According to DFT-PBE, the (11-20) InAlGaP3 surface (P3m1, No. 156) (7.9 Å slab) has a theoretical energy band gap of 1.4 eV. According to DFT (LDA), a (100) film of Y3Ag2 (about 8 Å thick, with Au for the outermost Ag) has a density of states N(E) averaged over approximately E_F ± 0.2 eV of 1.334 states/eV per atom.